DFT results

r2SCAN+D3(BJ)-ATM gives a Ga2In3P5(100) slab (space group #44) (8.0-Å-thick slab) a computed direct gap Eg,dir of 1.488 eV.
HSE06 predicts that a stannite-type CdCu2SiTe4(100) slab (15.2-Å-thick slab) has a computed direct gap Eg,dir of 1.254 eV.
HSE06 gives a Cd3Mg2S3Se2(11-20) slab (space group #160) (8.3-Å-thick slab) a computed direct gap Eg,dir of 2.771 eV.
HISS gives a Br3CsIn(010) slab (space group #2) (15.0-Å-thick slab) a computed direct gap Eg,dir of 4.160 eV.